[DFT-r2SCAN] MnYGe (No. 129): E_f = -0.72 eV atom⁻¹
[r2SCANh] IrOsSiP7 (No. 7): E_f = -0.55 eV atom⁻¹